Simulation summary

Q: What does DFT-PBE give for Cu on the Ag site (Cu$_{Ag}$) in LiPd$_4$AgAl$_2$ intermetallic (R$\bar{3}$m, rhombohedral) (1 in 4) (remark: doubtful)?
A: The electronic DOS in a window of about ±0.4 eV centered on the Fermi energy is 0.382 states/eV per atom.

Q: What does WC give for cubic GeTe?
A: The electronic DOS in a window of about ±0.4 eV centered on the Fermi energy is 0.127 states/eV per atom.

Q: What does DFT-PBE give for Pt substituting for Ni (next to 4 Co, 6 Cu and 2 Ni) in CoNiCu2 (Cm) (16.7% Pt)?
A: The electronic DOS in a window of about ±0.4 eV centered on the Fermi energy is 0.996 states/eV per atom, the spin polarization near the Fermi level is -61.40 %, the cell spin magnetic moment is 12.37 Bohr magnetons and the largest atomic spin magnetic moment is 1.746 Bohr magnetons.

Q: What does DFT (LDA) give for W$_2$Mo intermetallic (P$\bar{3}$m1, trigonal)?
A: The electronic DOS in a window of about ±0.4 eV centered on the Fermi energy is 0.530 states/eV per atom.

Q: What does DFT-PBEsol give for Bi on the Sb site (Bi$_{Sb}$) (5-fold site) in strontium copper antimonide (SrCu$_2$Sb$_2$) (P4/nmm, tetragonal) (25% Bi)?
A: The electronic DOS in a window of about ±0.4 eV centered on the Fermi energy is 0.301 states/eV per atom.

Q: What does DFT-PBEsol give for B2 MoTa?
A: The electronic DOS in a window of about ±0.4 eV centered on the Fermi energy is 0.673 states/eV per atom, the direction-averaged Drude plasma frequency is 8.187 eV, the orientation-averaged ρλ product is 6.645 10⁻¹⁶ Ω m² and the ΔH$_{mix}$ from the Im$\bar{3}$m end members Mo and Ta is -191.1 meV/atom.

Q: What does DFT (LDA) give for Ta on the Mo site (Ta$_{Mo}$) (site 4 of 4) in Mo$_4$IrPt$_3$ intermetallic (Pmm2, orthorhombic) (6.25% Ta) (remark: doubtful: the average over energy may be far from the value at the Fermi level itself, and can even change the other way)?
A: The electronic DOS in a window of about ±0.4 eV centered on the Fermi energy is 0.634 states/eV per atom.

Task: estimate the rev-vdW-DF2 result for Nb2Mo2S5Se3 (P3m1) (remark: doubtful).
Answer: electronic DOS in a window of about ±0.4 eV centered on the Fermi energy 0.388 states/eV per atom

Task: estimate the optB88-vdW result for vanadium on the Ti site (site 1 of 2) in lithium titanium sulfide (LiTi$_3$S$_6$) (P$\bar{3}$m1, trigonal) (1 in 12).
Answer: electronic DOS in a window of about ±0.4 eV centered on the Fermi energy 0.370 states/eV per atom, spin polarization near the Fermi level 15.00 %, cell spin magnetic moment 2.183 Bohr magnetons and largest atomic spin magnetic moment 1.657 Bohr magnetons

Q: What does AM05 give for TiNbHfGeO$_8$ (P222, orthorhombic) (remark: doubtful: the cells may be in different spin or electronic states, so their differences needn't come from the stated change)?
A: The electronic DOS in a window of about ±0.4 eV centered on the Fermi energy is 0.305 states/eV per atom, the spin polarization near the Fermi level is 32.51 % and the largest atomic spin magnetic moment is 0.380 Bohr magnetons.

Q: What does rSCAN give for titanium niobium nitride (Ti$_2$NbN$_3$) (Pmmm, orthorhombic)?
A: The electronic DOS in a window of about ±0.4 eV centered on the Fermi energy is 0.418 states/eV per atom.

Task: estimate the DFT-PBE result for a neutral Co-on-Fe antisite defect (Co$_{Fe}$) in FeCoNi intermetallic (P3m1, trigonal) (27-atom cell).
Answer: electronic DOS in a window of about ±0.4 eV centered on the Fermi energy 1.191 states/eV per atom, spin polarization near the Fermi level -60.36 %, cell spin magnetic moment 42.65 Bohr magnetons and largest atomic spin magnetic moment 2.555 Bohr magnetons

Q: What does DFT-PBEsol give for Pd2SiGe (Pmc21)?
A: The electronic DOS in a window of about ±0.4 eV centered on the Fermi energy is 0.268 states/eV per atom and the energy of mixing ΔE$_{mix}$ (reference states: PdSi and PdGe, both in space group Pnma) is 13.21 meV/atom.

Task: estimate the optB88-vdW result for As on the Se site (As$_{Se}$) (next to 3 Hf) in a sheet of hafnium vanadium selenide (Hf$_3$VSe$_8$) (12.5% As).
Answer: electronic DOS in a window of about ±0.4 eV centered on the Fermi energy 0.450 states/eV per atom, spin polarization near the Fermi level 41.58 %, cell spin magnetic moment 0.940 Bohr magnetons and largest atomic spin magnetic moment 1.189 Bohr magnetons

Task: estimate the LAK result for Na (R$\bar{3}$m, rhombohedral).
Answer: electronic DOS in a window of about ±0.4 eV centered on the Fermi energy 0.440 states/eV per atom

Task: estimate the DFT-r2SCAN result for NbW2Mo3C6 (P3m1).
Answer: electronic DOS in a window of about ±0.4 eV centered on the Fermi energy 0.268 states/eV per atom